Task: estimate the r2SCAN result for Co₄Al₂O₉ (cobalt aluminum oxide) (space group P3̄c1, No. 165).
Answer: modulus of rigidity 163 GPa and Young modulus 406 GPa

Q: What does r2SCAN give for AuO (gold oxide) (space group I4₁/a, No. 88)?
A: The modulus of rigidity is 37 GPa and the Young modulus is 100 GPa.

Task: estimate the r2SCAN result for indium(III) nitride (space group P6₃mc, No. 186).
Answer: modulus of rigidity 56 GPa and Young modulus 148 GPa

Q: What does r2SCAN give for Hf₃Be₄C₅ (hafnium beryllium carbide) (space group R3̄m, No. 166)?
A: The modulus of rigidity is 203 GPa and the Young modulus is 470 GPa.

Q: What does r2SCAN give for NiPdCu6Be (space group I4mm)?
A: The modulus of rigidity is 61 GPa and the Young modulus is 165 GPa.

Q: What does r2SCAN give for Be₂BO₂(BO₃) (space group Ima2, No. 46)?
A: The modulus of rigidity is 82 GPa and the Young modulus is 208 GPa.

Task: estimate the r2SCAN result for magnesium pyroborate (space group P1̄, No. 2).
Answer: modulus of rigidity 66 GPa and Young modulus 170 GPa
Measurements on Mg2B2O5 (phase not stated) find a Young's modulus of 264.6 GPa (single crystal, whisker, along whisker axis).

Task: estimate the r2SCAN+rVV10 result for Li₃Ta₃W₂Fe₅Ge₅ (space group C2, No. 5).
Answer: modulus of rigidity 115 GPa and Young modulus 291 GPa